First-principles data

Formula & System & Method & Remark & Result \\
\hline
reaction Ti(CH3C(CH3)O)* → Ti* + CH3C(CH3)O* on Al-terminated γ-TiAl(110) & - & harmonic transition-state theory on optB88-vdW//rev-vdW-DF2 & the same calculation in rev-vdW-DF2 missed its lab check on barriers & log10(k_1/s⁻¹), forward step, T = 200 °C -3.7; log10(k_1/s⁻¹), forward step, T = 300 °C -0.7; log10(k_1/s⁻¹), forward step, T = 400 °C 1.3; log10 of the reverse rate coefficient in s⁻¹ per surface site at 300 °C, for unit coverages of the reacting species 4.9 \\
the reaction Al(iPr-amd)Cl2* → AlCl2* + iPr-amd* on Al/Ni-terminated NiAl(110) & iPr-amd: N,N'-diisopropylacetamidinate & harmonic transition-state theory on r²SCAN+rVV10//rev-vdW-DF2 & the same calculation in rev-vdW-DF2 missed its lab check on barriers & log10(k_1/s⁻¹), forward step, T = 200 °C 8.3; log10(k_1/s⁻¹), forward step, T = 300 °C 9.1; log10(k_1/s⁻¹), forward step, T = 400 °C 9.7; log10 of the reverse rate coefficient in s⁻¹ per surface site at 300 °C, for unit coverages of the reacting species 8.5; log10 of the fraction of gas-phase collisions with the surface that lead to reaction at 300 °C -0.8 \\
cleavage of adsorbed cyclo[CH(SiCl)CHCHCHCH] into adsorbed cyclopentadienyl and adsorbed SiCl on the Si-terminated TaSi2(10-12) surface & - & harmonic transition-state theory on rev-vdW-DF2 & this method missed its lab check on barriers & log10(k_1/s⁻¹), forward step, T = 200 °C 6.8; log10(k_1/s⁻¹), forward step, T = 300 °C 8.1; log10(k_1/s⁻¹), forward step, T = 400 °C 9.0; log10 of the reverse rate coefficient in s⁻¹ per surface site at 300 °C, for unit coverages of the reacting species 6.3 \\
surface reaction SiCl3CH2CHCH2* → SiCl2CH2CHCH2* + Cl* on the Ni-terminated δ-Ni2Si(100) surface (axes b < a < c) & - & harmonic transition-state theory on optB88-vdW//rev-vdW-DF2 & the same calculation in rev-vdW-DF2 missed its lab check on barriers & log10(k_1/s⁻¹), forward step, T = 200 °C 8.1; log10(k_1/s⁻¹), forward step, T = 300 °C 8.8; log10(k_1/s⁻¹), forward step, T = 400 °C 9.3; log10 of the reverse rate coefficient in s⁻¹ per surface site at 300 °C, for unit coverages of the reacting species -0.8; log10 of the fraction of gas-phase collisions with the surface that lead to reaction at 300 °C 0.0 \\